Computed values

OH-terminated amorphous HfO₂ (6.7 OH nm⁻²), C atom (in CHF2; bonded to H and 2 F, and to O of the surface) of reacted CF2 (turned into CHF2 (with H from the slab, on Hf and O)), coverage 0.84 per nm² by HSE06 ΔSCF on r2SCAN+rVV10 geometries (remark: its lab check passed, but had no case like this; one small patch, and a learned potential made the glass; other products may be lower) -> core-level C 1s binding energy (from the vacuum level of the adsorbate-free surface, calibrated to one measured line) 295.32 eV